[HISS] O interstitial near the amorphous HfO₂/amorphous SiO₂ interface, 1.0 Å into the amorphous HfO2 from interface 2, bonded to 2 Hf + 1 O at charge +2, bonded to 2 Hf + 1 Si at charge -2 (remark: one site in one model; a metastable level in HSE06; the defect moves or rebonds away from this site; not converged with the cell's size; the same calculation in HSE06 missed its lab check): defect level (-1/-2) above EV of a-HfO₂ = 2.42 eV